Computed values

In2Ca10O13 (P-1)
functional: r2SCANh
computed band gap: 4.72 eV

NiBaO2 (Cmcm)
functional: r2SCAN+rVV10
theoretical density: 6.13 g/cc
energy relative to the most stable decomposition products: -68 meV atom⁻¹
E_coh per atom: 5.32 eV/atom

La3CTe (Pm-3m)
functional: r2SCAN+rVV10
computed band gap: 0.00 eV

SnCr2F7 (P2)
functional: DFT-r2SCAN
volume per atom: 13.5 Å3/atom

Hg2Rh4PrB2 (P-31m)
functional: DFT-r2SCAN
volume per atom: 16.3 Å3/atom

Al4NiBeO8 (P63mc)
functional: r2SCAN+U
formation enthalpy: -3.05 eV/atom

MgSr2Se2F2 (110) (I4/mmm)
functional: DFT-r2SCAN
IP: 5.03 eV

AgMgCl3 (R-3)
functional: r2SCAN+U, scaled to measurement
photoluminescence (PL) emission energy of divalent manganese from r2SCAN with a Hubbard U correction: 1.94 eV

Nb2Hf3Si3 (P63/mcm)
functional: DFT-r2SCAN
compression modulus: 165 GPa

FeWSi (110) (F-43m), spin polarisation off
functional: DFT-r2SCAN
E_surf: 3.25 J/m2

SnSiSe4 (I-4)
functional: r2SCAN+rVV10
volume per atom: 28.3 Å3/atom

Ge3Mo2O12 (P21/c)
functional: r2SCAN+rVV10
formation enthalpy: -1.94 eV/atom

HfTaB4 (Cmcm), interstitial H
functional: DFT-r2SCAN
single-atom hydrogen binding energy in the host: -2.35 eV
effective volume of one added hydrogen atom: 2.8 Å³
net spin moment change of the simulation cell after inserting one hydrogen atom: 0.00 Bohr magnetons

AlMn6Si (P4/mmm)
functional: DFT-r2SCAN
formation enthalpy: -0.23 eV/atom

Hf9C8O2 (R-3m)
functional: DFT-PBEsol
modulus of elasticity in shear: 132 GPa
Young's modulus of elasticity: 323 GPa

CsCdThPSe2 (Cmcm)
functional: r2SCAN+rVV10
formation enthalpy: -1.38 eV/atom

3R-NbS2 (R3m), (11-20) surface
functional: r2SCAN+D4
E_surf: 1.33 J/m2

Pd2Ti3Te (I4/mmm)
functional: DFT-r2SCAN
compression modulus: 39 GPa

NbLi2CsS4 (Ama2)
functional: DFT-r2SCAN
magnetization M: 0.00 μ_B/atom

C15 Os2Ce
functional: DFT-r2SCAN
magnetization M: 0.00 μ_B/atom

Os4Ca3Si4 (I4/mmm)
functional: DFT-r2SCAN
volume per atom: 18.8 Å3/atom

Cu7V6Mg (001) (C2/m)
functional: RPBE
non-dissociative CO2 adsorption energy with the RPBE functional: -0.26 eV

CsBiO(SO4) (P-1)
functional: DFT-r2SCAN
magnetization M: 0.00 μ_B/atom

zinc-blende MgSe
functional: DFT-r2SCAN
volume per atom: 26.2 Å3/atom